* c-BP, (001) biaxial strain, ε = +1.2%: GFN1-xTB (tight binding) harmonic average of the effective mass of holes over crystal directions 0.229 mₑ, ΔE vs. the undeformed cell 3.594 meV per atom, half-trace of the in-plane stress tensor (compression negative) 3.929 GPa
* BN in F-43m: r2SCAN+D3(BJ) harmonic average of the effective mass of holes over crystal directions 0.503 mₑ